First-principles data

According to B1WC, Zn4TeSe3 (P-43m) (remark: doubtful: it includes the strain energy of another functional's geometry) has an energy of mixing from ZnTe and ZnSe in the F-43m structure of 18.69 meV/atom.